r2SCAN meta-GGA predicts that Sb on Ca's site in CaF2 (space group Fm-3m) (remark: this charge state isn't settled) has a nearest-neighbour Sb–F distance, charge state -2 of 2.17 Å, a Sb dopant offset from the lattice site at q = -2 of 0.83 Å, a nearest-neighbour Sb–F distance, charge state -3 of 2.31 Å, a Sb dopant offset from the lattice site at q = -3 of 1.00 Å, a nearest-neighbour Sb–Ca distance, charge state -4 of 3.07 Å and a Sb dopant offset from the lattice site at q = -4 of 1.02 Å.
DD-RSH-CAM gives antimony incorporated on the magnesium sublattice in rutile magnesium fluoride (space group P4_2/mnm, no. 136) a nearest-neighbour Sb–F distance, charge state -1 of 2.22 Å, a Sb dopant offset from the lattice site at q = -1 of 0.02 Å, a nearest-neighbour Sb–F distance, charge state -2 of 2.05 Å, a Sb dopant offset from the lattice site at q = -2 of 1.02 Å, a nearest-neighbour Sb–F distance, charge state -3 of 2.13 Å and a Sb dopant offset from the lattice site at q = -3 of 1.14 Å.